According to r2SCAN, La3PdGa3Ge2 in P-62m has an ω$_{p}$ of 2.89 eV, a √⟨v_F²⟩ of 4.31 ×10⁵ m/s, an interconnect figure of merit ρλ of 26.7 ×10⁻¹⁶ Ω m², a minimum unscreened plasma frequency of 2.78 eV, a maximum plasma frequency of 3.09 eV and a resistivity–mean free path product along the best axis of 21.3 ×10⁻¹⁶ Ω m².
According to r2SCAN, Sc3CoNi2 in Cmmm has an ω$_{p}$ of 5.22 eV, a √⟨v_F²⟩ of 5.78 ×10⁵ m/s, an interconnect figure of merit ρλ of 10.8 ×10⁻¹⁶ Ω m², a minimum unscreened plasma frequency of 5.04 eV, a maximum plasma frequency of 5.37 eV and a resistivity–mean free path product along the best axis of 10.1 ×10⁻¹⁶ Ω m².
According to r2SCAN+rVV10, Tl$_{2}$ScSbTe$_{4}$ in P2/m has a C46 of 15.8 GPa.
At the r2SCAN level, TiAuZn in P$\bar{6}$m2 shows a computed electronic band gap of 0.00 eV.
At the r2SCAN+rVV10 level, Ba$_{4}$O$_{3}$ in R$\bar{3}$m shows a ⟨q$_{Bader}$⟩(Ba) of 1.16 e and a ⟨q$_{Bader}$⟩(O) of -1.48 e.
At the HSE06 level, CoPtO4 in Fdd2 shows a computed electronic band gap of 0.00 eV.
According to r2SCAN+U, Rb$_{2}$U(PO$_{4}$)$_{2}$ in P$\bar{3}$ has a V$_{zz}$ at the Rb nucleus of -4.01 ×10²¹ V/m², an asymmetry parameter of the electric field gradient at Rb of 0.07, a modulus of the rubidium nuclear quadrupole coupling e²Qq/h of 12.9 MHz, a highest ν$_{NQR}$(Rb) of 6.47 MHz, a V$_{zz}$ at the P nucleus of -2.74 ×10²¹ V/m² and an asymmetry parameter of the electric field gradient at P of 0.07.
At the r2SCAN+SOC level, K$_{3}$BiZn$_{2}$O$_{6}$ in C2/m shows a VB spin splitting of 0.00 meV, a k-linear spin-splitting coefficient of the valence band of 0.00 eV Å, a SOC-induced conduction-band spin splitting of 0.00 meV and a k-linear conduction-band spin-splitting coefficient of 0.00 eV Å.
According to r2SCAN, CuNbSe2 in P21/m has a N_3d(E$_{F}$) of Cu in states/(eV·Cu atom) of 0.11, a N_4d(E$_{F}$) of Nb in states/(eV·Nb atom) of 0.75 and a N_4p(E$_{F}$) of Se in states/(eV·Se atom) of 0.14.
According to r2SCAN, Mg$_{4}$In$_{3}$Ga$_{2}$ in C2/m has a DOS(E$_{F}$) of 0.30 per eV per atom.
At the r2SCAN level, Ruddlesden–Popper Sr$_{4}$Ru$_{3}$O$_{10}$ in Cmce shows a Ru 4d orbital occupancy per atom of 5.9, a Ru 4d-band center vs. E$_{F}$ (occupied states) of -4.17 eV, an O 2p orbital occupancy per atom of 5.1 and an O 2p-band center vs. E$_{F}$ (occupied states) of -4.34 eV.
At the r2SCAN+rVV10 level, Ag2ZnI4 in Pmn21 shows an average electron effective mass of 0.26 m₀.
According to r2SCAN, Tm$_{2}$Mn$_{3}$Si$_{5}$ in P4/mnc has a Tm 5d orbital occupancy per atom of 2.4, a Tm 5d-band center vs. E$_{F}$ (occupied states) of -3.25 eV, a Mn 3d orbital occupancy per atom of 6.0, a Mn 3d-band center vs. E$_{F}$ (occupied states) of -2.39 eV, a Si 3p orbital occupancy per atom of 2.9 and a Si 3p-band center vs. E$_{F}$ (occupied states) of -4.07 eV.
According to r2SCAN, CaAg$_{6}$Sn$_{6}$ in Immm has a ρ × λ (worst axis) of 26.6 ×10⁻¹⁶ Ω m².
According to r2SCAN, Mg$_{3}$TiIr$_{2}$ in Fd$\bar{3}$m has an ω$_{p}$ of 2.44 eV, a √⟨v_F²⟩ of 3.09 ×10⁵ m/s and an interconnect figure of merit ρλ of 28.4 ×10⁻¹⁶ Ω m².
At the r2SCAN+rVV10 level, C$_{6}$H$_{12}$N$_{6}$O$_{10}$Zn in P$\bar{1}$ shows a m*$_{DOS}$ (electrons) of 17 m₀, a N$_{c}$ at 300 K of 1.7e+21 cm^-3, an energy separation to the next conduction band of 0.08 eV, a m$_{h}$ of 2.6 m₀, a m$_{dh}$* of 12 m₀ and an effective density of states in the valence band at 300 K of 1e+21 cm^-3.